First-principles data

crystal  space group  method  K$_0$ [GPa]
AlIn$_3$P$_2$Sb$_2$  Cm  PBE  48
Mg2Ti3SnO10  Cm  SevenNet-l3i5 (machine-learned potential)  150